Calculated properties

Crystal & Case & Theory & Remark & Result \\
\hline
amorphous WO3 & electrons trapped by the film itself, mean over sites & HSE & this method missed its lab check; a learned potential made the glass; only 1 of 6 sites gave a value & vertical charge transition level above the VBM, charge -1 to -2 4.26 eV; vertical trap depth below the conduction band edge for q = -1 → -2 -0.41 eV \\
melt-quenched amorphous Al13Mg11.7Si9.3Sc6.5O59.5 & - & HSE & a learned potential made the glass & calculated band gap Eg including band-tail states 5.270 eV \\
amorphous cobalt-zirconium-silicon (78 at.% Co, 11 at.% Zr and 11 at.% Si) & - & r²SCAN & a learned potential made the glass & volumetric mass density 8.08 g/cm^3 \\
melt-quenched amorphous germanium-silicon-tellurium-selenium (29 at.% Ge, 13 at.% Si, 42 at.% Te and 16 at.% Se) & - & r²SCAN+rVV10 & a learned potential made the glass & electronic dielectric constant 11.4; static dielectric constant 18.3 \\